Calculated properties

K3Na2AuO2Te (space group P-4m2), -1% biaxial strain in the (001) plane; r2SCAN+D4; volume 26.1 A^3/atom
Tl<sub>2</sub>H<sub>4</sub>AsPO<sub>8</sub> (space group C2); r2SCAN; mass per unit volume 4.919 g/cm3; average nearest-neighbor distance 1.445 Å; lattice constant a 10.76 Å; length of lattice vector b 7.387 Å; length of lattice vector c 7.681 Å; interaxial angle β in the conventional cell 134.3 °
TaAg<sub>6</sub>Al<sub>5</sub> (space group Cmmm); PBEsol; volume 16.4 A^3/atom
TaW7 (space group C2/m); r2SCAN; N(E) within ~0.2 eV of E<sub>F</sub> 0.349 states/eV per atom; arithmetic mean of the Voigt and Reuss shear moduli 147.3 GPa; isotropic Young's modulus in the Voigt–Reuss–Hill (VRH) scheme 380.6 GPa; energy relative to the Immm phase -0.58 meV atom⁻¹; Poisson's ratio (Voigt–Reuss–Hill average) 0.292; longitudinal sound velocity v<sub>l</sub> (polycrystalline) 5.147 km/s